With r2SCAN+rVV10, we obtain for the band of the wag of BH2 bonded to two Ge (one mode per cell) at the reacting site after the step B2H6(g) → BH3* + BH3(g) (at the two atoms of one dimer (bare Ge and bare Ge)) on otherwise H-terminated Si(001)(2×1) capped by a single Ge layer (2.4 nm² cell) (remark: not checked against measurements; the product may have lower forms) an infrared intensity (per cell, field normal to the surface) of 2.5 km/mol.
Calculations on the band of the rock of CH3 bonded to Al and Mo (the higher in wavenumber of 2 such; one mode per cell) at the reacting site after the step AlMe3 → AlMe2* + Me* on Mo(110) (clean) (1.1 nm² cell) with rev-vdW-DF2 (remark: not checked against measurements; the product may have lower forms) yield an infrared intensity (per cell, field normal to the surface) of 0.0 km/mol.
With r2SCAN+rVV10, we obtain for the band of the antisymmetric Si-C stretch of CH3 bonded to Si (mixed with the rock of CH3 bonded to Si; 2 modes per cell) at the reacting site after the step O-H* + SiMe3(NMe2) → O-SiMe3* + HNMe2 on TiN(111) surface with a complete O layer in place of the next N layer and H on a third of the O atoms (0.9 nm² cell) (remark: not checked against measurements; an idealized termination; the product may have lower forms) an infrared intensity (per cell, field normal to the surface) of 0.0 km/mol.
Calculations on the band of the Si-N stretch of NH2 bonded to Hf and Si (4 modes per cell) at the reacting site after the step N-H* + Hf(OMe)4 → N-Hf(OMe)3* + MeOH on β-Si3N4(0001) covered with NH2 (6.0 nm⁻²) and NH (6.0 nm⁻²) (1.5 nm² cell) with PBEsol (remark: not checked against measurements; the product may have lower forms) yield an infrared intensity (per cell, field normal to the surface) of 160 km/mol.
Calculations on the band of the O-H stretch of OH bonded to Hf and Si (one mode per cell) at the reacting site after the step O-HfCl3* + MeNH2 → O-HfCl2(NHMe)* + HCl (earlier: HfCl4 binds at O-H and loses Cl as HCl) on α-cristobalite SiO2(101) with 4.9 single silanols per nm² (1.6 nm² cell) with rev-vdW-DF2 (remark: not checked against measurements; the product may have lower forms) yield an infrared intensity (per cell, field normal to the surface) of 14 km/mol.
Calculations on the band of the Al-O stretch of O bonded to two Al and Hf (one mode per cell) at the reacting site after the step O-H* + HfCl4 → O-HfCl3* + HCl on amorphous Al2O3 with 7.2 OH per nm² (1.1 nm² cell) with r2SCAN+rVV10 (remark: not checked against measurements; one small patch, and a learned potential made the glass; other bonds also changed, which the equation doesn't show; the product may have lower forms) yield an infrared intensity (per cell, field normal to the surface) of 26 km/mol.
Calculations on the band of the antisymmetric Hf-O stretch of OH bonded to two Hf (mixed with the bend of OH bonded to two Hf; symmetric Hf-O stretch of OH bonded to two Hf; 3 modes per cell) at the reacting site before the step O-H* + MoO2Cl2 → O-MoO2Cl* + HCl on hydroxylated monoclinic HfO2(001), with 7.6 bridging OH per nm² (1.1 nm² cell) with r2SCAN+rVV10 (remark: not checked against measurements; less sure, as it couples to atoms that were held) yield an infrared intensity (per cell, field normal to the surface) of 9.2 km/mol.
Calculations on the band of the bend of CH bonded to two C and Ru (mixed with the C-C stretch of CH bonded to two C and Ru; the 2nd highest in wavenumber of 7 such; 2 modes per cell) at the reacting site after the step RuCp2 → Ru(C5H5)* + C5H5* on Ru(0001) (clean) (1.0 nm² cell) with PBEsol (remark: not checked against measurements; the product may have lower forms) yield an infrared intensity (per cell, field normal to the surface) of 0.0 km/mol.
With PBEsol, we obtain for the band of the symmetric C-H stretch of CH3 bonded to N (one mode per cell) at the reacting site after the step SiMe3(NMe2) → SiMe3* + NMe2* on bare p(2x2) Ge(100) slab with buckled Ge–Ge dimers (1.3 nm² cell) (remark: not checked against measurements; the product may have lower forms; rough, from few k-points) an infrared intensity (per cell, summed over both in-plane directions) of 120 km/mol.
With r2SCAN+rVV10, we obtain for the band of the C-H stretch of CH bonded to Al and two C (mixed with the C-H stretch of CH bonded to two C; one mode per cell) at the reacting site after the step RuCp2 → Ru(C5H5)* + C5H5* on bare Al(111) (1.1 nm² cell) (remark: not checked against measurements; the product may have lower forms) an infrared intensity (per cell, field normal to the surface) of 0.0 km/mol.
With rev-vdW-DF2, we obtain for the band of the C-H stretch of CH bonded to two C and Ru (5 modes per cell) at the reacting site after the step RuCp2 → Ru(C5H5)* + C5H5* on Rh(111) (clean) (1.0 nm² cell) (remark: not checked against measurements; the product may have lower forms) an infrared intensity (per cell, field normal to the surface) of 1.7 km/mol.
Calculations on the band of the antisymmetric deformation of CH3 bonded to Si and W (mixed with the umbrella of CH3 bonded to N; the higher in wavenumber of 2 such; 2 modes per cell) at the reacting site after the step SiMe3(NMe2) → SiMe3* + NMe2* on W(110) (clean) (1.1 nm² cell) with PBEsol (remark: not checked against measurements; the product may have lower forms) yield an infrared intensity (per cell, field normal to the surface) of 4.4 km/mol.
With PBEsol, we obtain for the band of the bend of OH bonded to Ga and In (the higher in wavenumber of 2 such; one mode per cell) at the reacting site before the step O-ZrCl3* + H2O → O-ZrCl2(OH)* + HCl (earlier: ZrCl4 binds at O-H and loses Cl as HCl) on amorphous InGaZnO4 with 6.9 OH per nm² (1.2 nm² cell) (remark: not checked against measurements; one small patch, and a learned potential made the glass; other bonds also changed, which the equation doesn't show; rough, from few k-points) an infrared intensity (per cell, summed over both in-plane directions) of 59 km/mol.
With rev-vdW-DF2, we obtain for the band of the C-H stretch of CH3 bonded to N (the higher in wavenumber of 2 such; one mode per cell) at the reacting site after the step SiMe3(NMe2) → SiMe3* + NMe2* on bare InP(110) (1.5 nm² cell) (remark: not checked against measurements; the product may have lower forms) an infrared intensity (per cell, field normal to the surface) of 29 km/mol.
With r2SCAN+rVV10, we obtain for the band of the bend of OH bonded to Ti (mixed with the torsion of OH bonded to Ti; the 3rd highest in wavenumber of 4 such; 2 modes per cell) on anatase TiO2(001) surface carrying 4.7 terminal OH groups per nm² (1.3 nm² cell) (remark: not checked against measurements; the real surface's full reconstruction is left out) an infrared intensity (per cell, field normal to the surface) of 1.7 km/mol.
With PBEsol, we obtain for the band of the symmetric Si-C stretch of CH3 bonded to Si (mixed with the antisymmetric Al-N stretch of N bonded to three Al and Si; the lower in wavenumber of 2 such; one mode per cell) at the reacting site after the step SiMe3(NMe2) → SiMe3* + NMe2* on AlN(10-10) (bare) (0.9 nm² cell) (remark: not checked against measurements; the product may have lower forms; rough, from few k-points) an infrared intensity (per cell, summed over both in-plane directions) of 130 km/mol.
With rev-vdW-DF2, we obtain for the band of the antisymmetric C-H stretch of CH2 bonded to C and Zn (mixed with the antisymmetric C-H stretch of CH3 bonded to C; one mode per cell) at the reacting site before the step ZnEt* → Zn* + Et* (earlier: ZnEt2 dissociates at its bond to Et) on bare Ir(111) (1.0 nm² cell) (remark: not checked against measurements) an infrared intensity (per cell, field normal to the surface) of 0.2 km/mol.